Simulation summary

HSE06 gives CsAuTe2Se (space group C2/c) (remark: doubtful: it includes the strain energy of another functional's geometry) an energy of mixing from CsAuSe3 and CsAuTe3 in the C2/c structure of 11.99 meV/atom.